the second transition state in the aqueous cleavage of the Si-N bond of Si(NH2)2(OH)-N(SiH3)2 (a cluster model of silicon nitride) by two HF (3 further explicit waters, etchant at 1 mol/L, its parts already together, associative path; at this point: 2 H transfers) was studied in ωB97M-V/SMD//B3LYP-D4, where its Si-N Wiberg bond order (bond to the leaving group) equals 0.74, its q_IAO(central Si) equals 1.82 e and its IAO-derived partial atomic charge on the N being displaced equals -1.33 e. An O atom (neighbours Ga at 1.84 Å (which has 4 O), Ga at 1.89 Å (5 O), Ga at 2.13 Å (5 O); 2.47 Å from the defect) at an O vacancy with one H 2.9 Å away (charge -1; as H on metal; the missing O was bonded to 3 Ga; the metals nearest to the vacant site are Ga at 1.3 Å, Ga at 1.6 Å, Ga at 2.6 Å, Ga at 3.5 Å and Ga at 3.5 Å) in amorphous form of Ga₂O₃ was studied in r2SCAN (remark: not checked against measurements; a learned potential made the glass; metals trap two of the electrons; without the cell's charged background, about 0.2 eV higher per unit of positive charge; with the core hole its sign may differ), where its initial-state O 1s binding energy relative to the average for oxygen in the defect-free film equals -0.89 eV and its O 1s binding energy shift without final-state effects, relative to the same atom in the absence of the defect equals -1.01 eV. Within optB88-vdW//rev-vdW-DF2, the reaction Co(tmeda)Cl2(g) + 5/3 AlI3(g) → CoAl(s) + 2/3 AlCl3(g) + 1/2 C2H4(g) + 2 HCN(g) + 5/2 I2(g) + 3 CH4(g) (tmeda: tetramethylethylenediamine) (remark: this method missed its lab check, putting depositions too far uphill) is found to have a ΔE_elec of reaction of 3.92 eV, a reaction free energy at 200 °C with each gas at 1 bar of -0.77 eV, a reaction free energy at 300 °C with each gas at 1 bar of -1.63 eV and a reaction free energy at 400 °C with each gas at 1 bar of -2.48 eV. Within HSE06 + transition-state theory with a kT/h prefactor, a regular Si-O bond near the interface of HfO2/nitrided SiO2 on Si(001) (1.4 Å into the amorphous SiO2 from interface 2, the first interface of SiO2 with HfO2, total charge 0, reaction: Si-O + H2 → Si-H + H-O) (remark: one path at one site in one model; an end point may not be fully relaxed; not checked against measurements) is found to have a log10 k_−1 (k_−1 in s⁻¹, reverse step, ZPE-corrected) at 125 °C of 6.8 and a log10 k_−1 (k_−1 in s⁻¹, reverse step, ZPE-corrected) at 400 °C of 9.5. Within HSE06, a pair made of Si-site P and a N-site vacancy in beta-silicon nitride (space group P6₃/m) (N site type: 3 × Si at mean 1.74 Å, spin polarization 0 μB at q = 0 and 1 μB at q = -1) (remark: one charge is never the lowest (negative U); from an extrapolated curve; such barriers missed their lab check, and real ones can be far lower) is found to have a classical electron-capture energy barrier from the crossing of the configuration-coordinate curves, initial charge 0 of 0.07 eV and a classical hole-capture energy barrier from the crossing of the configuration-coordinate curves, initial charge -1 of 2.15 eV. A pair made of a H interstitial and a H interstitial in α-quartz germania (charge +1, spin 1/2, about C1 symmetry, nucleus: H with 1 O at 0.98 Å, part of the defect, 2.47 Å from the atom with the most spin) was studied in r2SCAN on HSE06 geometries (remark: this charge is never the stable one), where its ¹H isotropic hyperfine coupling constant equals -2.07 MHz, its ¹H anisotropic hyperfine constant b (A∥ = a + 2b) equals 3.07 MHz and its spin density integrated over the atom's Voronoi cell equals 0.003 electrons. The band of the antisymmetric deformation of CH3 bonded to Si and W (mixed with the umbrella of CH3 bonded to Si and W; the lower in wavenumber of 2 such; 2 modes per cell) at the reacting site after the step SiMe3(NMe2) → SiMe3* + NMe2* on bare tungsten (110) substrate (1.1 nm² supercell) was studied in r2SCAN+rVV10 (remark: such values missed their lab check in r2SCAN+rVV10; the product may have lower forms), where its harmonic wavenumber of the lowest mode in the band equals 1299 cm^-1 and its ω_harm (highest mode of the band) equals 1312 cm^-1. Within r2SCAN, an In atom (neighbours O at 2.13, 2.14, 2.15 and 2.21 Å; nearest metal Zn at 3.13 Å; 2.16 Å from the defect) with the most spin in its sphere at an O vacancy with one H 3.1 Å away (charge 0; as H on metal; the missing O was bonded to 2 In and 2 Ga; the metals nearest to the vacant site are Zn at 2.2 Å, In at 2.2 Å, In at 2.3 Å, In at 2.5 Å and Ga at 3.6 Å) in a-In–Ga–Zn–O with cation ratio In:Ga:Zn = 3:2:1 (remark: not checked against measurements; a learned potential made the glass; it may ionize in a larger cell; this method's Ga and In couplings were 30 to 70% too small in two measured radicals; the isotropic part lacks core polarization; this form is never the stable one in HSE06) is found to have a ¹¹⁵In Fermi contact hyperfine coupling of 3254 MHz, an A_min(¹¹⁵In) (hyperfine principal value of smallest magnitude) of 3199 MHz, a ¹¹⁵In hyperfine coupling tensor principal component (intermediate in magnitude) of 3202 MHz and a ¹¹⁵In A-tensor principal value (largest by absolute value) of 3360 MHz. Within HSE06, P on Si's site next to interstitial N in 4H-SiC (space group P63mc) (in its lowest form at each charge) (remark: not checked against measurements) is found to have a lowest principal value of the defect elastic dipole, q = +1, Fermi energy at the valence-band maximum (expansion positive) of 2.3 eV, a middle principal elastic dipole moment at charge +1, Fermi level at VBM (sign convention: positive expands the crystal) of 5.8 eV and a highest principal component of the elastic dipole tensor, P_max (charge state +1, Fermi level at the valence band maximum, positive for expansion of the host) of 29.2 eV. A free-standing 0.18 nm thick (100) film of trimolybdenum silicide (space group Pm3̄n) (1-layer slab, top and bottom faces Mo/Si-terminated) was studied in RPBE on rescaled r2SCAN geometries (remark: this method missed its lab check on elements' work functions; partly reconstructed from the ideal cut), where its Φ equals 3.91 eV. Cl on N's site beside a vacancy of N in free-standing monolayer h-BN was studied in r2SCAN+rVV10, where its lowest-energy charge state for a mid-gap Fermi level equals 0.00 e. the reaction (Cp)* → CHCHCHCHCH* on Co/Si-terminated CoSi2(110) was studied in harmonic transition-state theory on RPBE//rev-vdW-DF2, where its base-10 logarithm of the forward reaction rate constant in s⁻¹ at 200 °C equals 5.3, its base-10 logarithm of the forward reaction rate constant in s⁻¹ at 300 °C equals 6.8, its base-10 logarithm of the forward reaction rate constant in s⁻¹ at 400 °C equals 7.9 and its decadic logarithm of the backward rate coefficient in s⁻¹ at 300 °C equals 5.2. Rh diffusing by the vacancy mechanism in molybdenum monocarbide (space group P6̄m2) (replacing carbon, with a carbon-site vacancy as its partner) was studied in optB86b-vdW on r2SCAN geometries (remark: the same calculation in r2SCAN missed its lab check; an upper bound), where its diffusion activation energy at constant vacancy concentration equals 1.79 eV. Interstitial Zn at the As core of the 90° Shockley partial in aluminum arsenide (space group F4̄3m) (Burgers vector 1/6⟨112⟩, line along ⟨110⟩, glide plane (111), core structure: glide set, with the double-period reconstruction, one defect per 16.1 Å of line) was studied in r2SCAN (remark: this method missed its lab check in Si; the core shifts or is rebuilt, so it depends on the defects' spacing; includes the potential of a charged line, which depends on the cell), where its segregation energy from the bulk (charge state +2) to the dislocation core (charge state -2), Fermi level at mid-gap, sign chosen so that positive means attraction equals 2.35 eV. A free-standing 2.96 nm thick (101) film of Pt2Si (space group I4/mmm) (27 atomic layers, both faces Pt-terminated and cut 0.82 Å above the next Si layer) was studied in RPBE on rescaled r2SCAN geometries, where its electronic density of states at the Fermi energy, N(EF) equals 0.273 states/(eV atom). Sc on Al's site next to interstitial H in wurtzite AlN (space group P63mc) (charge +1, atom: Sc with 4 N at 2.03 to 2.13 Å, part of the defect) was studied in r2SCAN ΔSCF (remark: such values missed their lab check, which had only other elements), where its Sc 2p core-level binding energy shift relative to substitutional Sc on the Al site in charge state 0 equals 1.13 eV, its initial-state component of the Sc 2p XPS chemical shift, referenced to scandium substituting for aluminum in the 0 charge state equals 1.19 eV and its final-state contribution to the Sc 2p core-level shift relative to Sc on the Al site in charge state 0 equals -0.06 eV. An O atom (bonded to 2 Ga and 1 Zn at 1.81 to 1.96 Å) in a-In–Ga–Zn–O with cation ratio In:Ga:Zn = 2:3:1 (defect-free, melt-quenched sample 7) was studied in r2SCAN (remark: such values missed their lab check; a learned potential made the glass), where its oxygen-17 quadrupolar coupling C_Q equals 4.21 MHz and its EFG tensor asymmetry equals 0.60. the gas-phase proton-transfer reaction Ga(C₂H₅)₃ + PH₃ → Ga(C₂H₅)₂(PH₂) + C₂H₆ was studied in PW6B95-D3(BJ)//ωB97X-D3(BJ) (remark: the same calculation in ωB97M-V missed its lab check on activation energies), where its Δ‡H at 298 K (singlet PES, referenced to separated reactants) equals 90.0 kJ mol⁻¹. The band of the bend of NH bonded to three Mo (2 modes per cell) at the reacting site after the step NH2* → NH* + H* (earlier: NH2 is adsorbed alone) on bare molybdenum (110) substrate (1.1 nm² supercell) was studied in PBEsol (remark: such values missed their lab check in r2SCAN+rVV10; the product may have lower forms), where its intensity-weighted harmonic frequency ΣI_iω_i/ΣI_i equals 653 cm^-1. O_i in the interfacial region of HfO₂ on Ge(001) (0.5 Å into the Ge from interface 1, the upper (001) face of Ge against HfO2, bonded to 2 Ge at charge +2, bonded to 1 Ge + 1 Hf at charge -2) was studied in HSE06 (remark: one site in one model; the defect moves or rebonds away from this site; its depth differs with its charge), where its net magnetic moment (spin only) in charge state -2 equals 0.00 μB, its nearest-neighbor distance of the O atom, to Ge, charge state -2 equals 1.728 Å and its IAO charge on the oxygen atom (q = -2) equals -0.82 e. Within HSE06, Hf-site Ag in HZO (space group P2₁) (ordered phase of the alloy) (remark: less sure for a partly filled d or f shell; the host's gap may be too narrow) is found to have a charge-state transition level (0/+) referenced to the VBM of 0.60 eV, a charge-state transition level (0/+) under the CBM of 5.13 eV, a charge-state transition level (-/0) referenced to the VBM of 1.10 eV, a charge-state transition level (-/0) under the CBM of 4.63 eV, a charge-state transition level (2-/-) referenced to the VBM of 1.77 eV and a charge-state transition level (2-/-) under the CBM of 3.97 eV. Within r2SCAN, Be on Ga's site at the Ga core of the Frank partial of vacancy type in gallium arsenide (space group F4̄3m) (1/3⟨111⟩ partial dislocation, line along ⟨110⟩, fault in the (111) plane, core configuration of lowest energy found, periodic images of the defect 16.0 Å apart along the line) (remark: this method missed its lab check in Si; includes the potential of a charged line, which depends on the cell) is found to have a defect–dislocation binding energy for q = -1, positive for attraction of 0.13 eV. Within optB88-vdW, hafnium disulfide (space group P3̄m1) (1T, uniaxial stress, tensile along [21̄1̄0], other stress components fully relaxed) is found to have a Cauchy stress at 1% tensile strain of 1.30 GPa, a Cauchy stress at 2.5% tensile strain of 3.14 GPa, a Cauchy stress at 5% tensile strain of 5.87 GPa, a Cauchy stress at 7.5% tensile strain of 8.33 GPa, a Cauchy stress at 10% tensile strain of 10.5 GPa and a Cauchy stress at 12.5% tensile strain of 12.4 GPa. O-site As in bixbyite indium(III) oxide (space group Ia3̄) (μ_tot(q = +4) = 1 μB, μ_tot(q = +3) = 0 μB) was studied in DD-r2SCAN (remark: it has rearranged away from the named sites; one charge is never the lowest (negative U); such values missed their lab check), where its vertical photoluminescence energy for electron capture at charge +4 equals 0.54 eV and its vertical optical ionization energy, electron to the conduction band, initial charge state +3 equals 2.59 eV.